Compound	Space group	System	Method	Remark	Result
elementary step *Al(CH$_{3}$CH(CH$_{2}$)CH$_{3}$)2Br → *Al(CH$_{3}$CH(CH$_{2}$)CH$_{3}$)Br + *CH$_{3}$CH(CH$_{2}$)CH$_{3}$ over the Al–Sc-terminated Al$_{3}$Sc (111) facet	-	-	harmonic transition-state theory on optB88-vdW//rev-vdW-DF2	the same calculation in rev-vdW-DF2 missed its lab check on barriers	log10(k$_{f}$/s⁻¹) at 200 °C 5.5; log10(k$_{f}$/s⁻¹) at 300 °C 6.7; log10(k$_{f}$/s⁻¹) at 400 °C 7.6; 300 °C reverse rate constant per site at unit coverages, log10(k/s⁻¹) 6.6; log10 γ at 300 °C, γ = reaction probability per gas-surface collision 0.0
clean (100)-oriented TiN surface	-	N atom (bonded to 2 C and Si, and to Ti of the surface) of intact adsorbed SiMe3(NMe2), coverage 0.86 per nm²	PBEsol ΔSCF on r2SCAN+rVV10 geometries	not checked against measurements; the hole is probably overscreened in this small cell	shift in nitrogen 1s binding energy, after adding the work function of the surface without adsorbate, from that of N bonded to 2 C and one Si in N,N-dimethyltrimethylsilylamine vapour -0.44 eV
alpha-quartz SiO2	P3221	As on O's site, net spin 1 μB at charge 0 and 0 μB at charge -1	r2SCAN + one-dimensional multiphonon theory with HSE06 coupling	a lower state was found; depends on where the coupling is taken; such values missed their lab check badly, and real capture can be far faster	direct multiphonon-emission cross section for conduction-band electron capture at room temperature, q = 0 2.2e-19 cm²
aqueous species Co(C$_{4}$H$_{5}$O$_{6}$)(H$_{2}$O)$_{4}$⁺	-	octahedral, quartet, ligand bound by 1 alcohol OH and 1 carboxyl O, protonated at alcohol O, carboxyl O and coordinated alcohol O; ligand, in any protonation state: L-tartrate	ωB97M-V/SMD//B3LYP-D4 with no outer waters	-	Co–O(carboxyl) Wiberg bond index 0.20; Wiberg bond order from Co to the ligand's alcohol OH 0.14; WBI_min(Co–OH2) 0.15; max Wiberg BO for Co–aqua bonds 0.17
zincblende AlAs	-	Sn$_{\mathrm{Al}}$, charge +1	HSE06 (partly with r2SCAN force constants) + T-matrix	not checked against measurements; the defect's scattering is probably a little low; a weak resonance can come from the cell's size	resonant frequency of phonon–defect scattering 2.1 THz
tetragonal BaTiO$_{3}$	P4mm	Sn$_{\mathrm{Ba}}$	r²SCAN	the perfect host is probably unstable at 0 K	number of unpaired spins in charge state +2 0.0; number of unpaired spins in charge state +1 1; number of unpaired spins in charge state 0 0.0; on-site magnetic moment of Sn in the +1 charge state, integrated over the PAW sphere 0.40 μ_B
aqueous cleavage of the Si-O bond of SiH2(SiH3)-OH (a cluster model of silicon) by HF2⁻	-	3 further explicit waters, etchant at 1 mol/L, associative path	ωB97M-V/C-PCM//B3LYP-D4	this method missed its lab check	ΔG$_{RC}$ relative to isolated reactants (T = 25 °C) 23.0 kJ/mol; G(TS1) − G(separated reactants) for Si–F formation at 25 °C 57.9 kJ/mol; G$_{rel}$ of the intermediate (adduct, 25 °C, separated reactants as reference) 25.3 kJ/mol; ΔG‡ of TS2 (Si–O scission with 2 H transfers, 25 °C) measured from the separated reactants 45.9 kJ/mol; G$_{rel}$ of the product complex (25 °C, reference: infinitely separated reactants) -3.0 kJ/mol
amorphous SiOCN with 11% H (modelled as Si40O40N18C10H14)	-	one Ar atom, at one cell's lowest site, centred 2.78 Å from the nearest atom of the undisturbed glass, closest contact Ar to H 2.78 Å, at rest	r2SCAN+rVV10	the glass is a bond-switching model	rigid-host harmonic ω$_{max}$ of the guest 70 cm⁻¹; 2nd highest harmonic frequency of the guest (host atoms fixed) 40 cm⁻¹; rigid-host harmonic frequency ω of guest mode 3 (in descending order of frequency) 30 cm⁻¹
gas-phase reaction SiMe3(OMe) + H2O → SiMe2(OH)(OMe) + CH4	-	-	transition-state theory on PBE0-D3(BJ)	not checked against measurements; the barrier from the reactants' complex may be much higher	base-10 logarithm of the per-molecule reaction rate in s⁻¹ at 200 °C and p(co-reactant) = 100 Pa -17.3; base-10 logarithm of the per-molecule reaction rate in s⁻¹ at 300 °C and p(co-reactant) = 100 Pa -13.9; base-10 logarithm of the per-molecule reaction rate in s⁻¹ at 400 °C and p(co-reactant) = 100 Pa -11.5
perovskite SrTiO3 with 1 La for Sr and 1 Al for Ti in 4 formula units	-	lowest arrangement found, (001) film clamped to the lattice of SrVO3, space group P2, pseudocubic axes a ≤ b, single domain at 0 K and fixed strain	r2SCAN+rVV10 with PBEsol's Born charges and ε∞	this method missed its lab check; for one orientation of the dopants; r2SCAN+rVV10 missed a lab check of how strain shifts anatase's soft mode; omits the quantum motion that keeps real SrTiO3 non-polar	through-thickness polarization induced by a 1 MV/cm field (polarity with the stronger response) 6.01 μC cm⁻²; energy-storage density W at 1 MV/cm normal to the film in the softer sense 2.94 J/cm³
Si–C scission (cluster: SiF$_{3}$-CH$_{3}$, model for: low-k OSG, etchant: aq. OH⁻)	-	6 further explicit waters, etchant at 1 mol/L, associative path	B3LYP-D4/C-PCM	this method missed its lab check	Gibbs free energy increase at 25 °C between the two points that define the ωB97M-V barrier 157.8 kJ/mol
amorphous indium gallium zinc oxide with an atomic ratio of In:Ga:Zn = 4:1:1	-	Ga atom (bonded to 4 O; 3.74 Å from the defect) at an O vacancy (charge 0; the missing O was bonded to 4 In; nearest metals In at 1.6 Å, In at 2.0 Å, In at 2.2 Å, In at 2.6 Å and Ga at 3.7 Å)	HSE06 on r2SCAN geometries	such values missed their lab check; a learned potential made the glass; it may ionize in a larger cell	⁷¹Ga quadrupolar coupling constant C_Q 14.1 MHz
Li	Fm-3m	averaged over orientations, single crystal with fully diffuse surfaces	RPBE + a Boltzmann size-effect model	not checked against measurements	electrical resistivity at T = 295 K for a square cross-section interconnect line with 5 nm width 28.8 μΩ·cm; electrical resistivity at T = 295 K for a square cross-section interconnect line with 10 nm width 18.8 μΩ·cm; electrical resistivity at T = 295 K for a square cross-section interconnect line with 20 nm width 13.7 μΩ·cm; electrical resistivity at T = 295 K for a square cross-section interconnect line with 50 nm width 10.8 μΩ·cm
amorphous indium gallium zinc oxide with an atomic ratio of In:Ga:Zn = 1:4:1	-	Ga atom (neighbours O at 1.90, 1.90 and 1.91 Å; H at 1.56 Å; nearest metal Ga at 2.92 Å; 1.56 Å from the defect) at an O vacancy holding one H (charge -1; as H on metal; the missing O was bonded to 1 In and 2 Ga; nearest metals Ga at 1.4 Å, In at 1.9 Å, Ga at 2.1 Å, In at 3.4 Å and Ga at 3.5 Å)	LAK ΔSCF on r2SCAN geometries	not checked against measurements; a learned potential made the glass; metals trap two of the electrons, and in HSE06 such forms are almost never as stable as charge +1; without the cell's charged background, about 0.2 eV higher per unit of positive charge	XPS chemical shift ΔE$_{b}$ of the Ga 2p level relative to its mean in the defect-free film -0.19 eV
V_O defect in the interface region of a-Al$_{2}$O$_{3}$ on a-InGa$_{3}$Zn$_{2}$O$_{8}$	-	4.0 Å into the amorphous InGa3Zn2O8 from interface 1, at a site bonded to 2 Ga + 1 In	HISS	one site in one model; a nearby site is lower; a lower state of another sort isn't counted; not converged with the cell's size; a lower structure may be missing; the same calculation in HSE06 missed its lab check	defect effective U parameter centered on charge state +1 -0.80 eV
defective WZ Ga$_{0.75}$Sc$_{0.25}$N ([V$_{cation}$] = 2.08% of cation sites, [V_N] = 2.08% of N sites, mutually compensating)	-	stress-free, one quasi-random Ga35Sc12N47 cell	LDA	the same calculation in r2SCAN+rVV10 missed its lab check	ε$_{∞}$,⊥ 6.11; extraordinary component of the high-frequency dielectric tensor, E ∥ c 6.27